Simulation summary

Q: What does transition-state theory on optB88-vdW//r2SCAN+rVV10 give for the reaction MoCl5 → MoCl4* + Cl* at a full inhibitor layer of butanethiol (bound by BuSH + F* → C4H9S* + HF; 4.2 per nm²), less one molecule per cell, on HfO$_{2}$ (amorphous, 6.7 surface F per nm²) (1.19 nm² cell, gas at 10 Pa) (remark: not checked against measurements; one patch of a glass that a learned potential made; the slab has a lower form; with estimated vibrations)?
A: The log10 of the rate constant of the reaction from the adsorbed state in s⁻¹ (400 °C) is 3.5.